TeS (space group C2, no. 5) by r2SCAN+D3(BJ) (remark: doubtful: the cell and its end members may not have kept one structure) → ΔE_mix vs. P3221 S and P3221 Te 21.75 meV atom⁻¹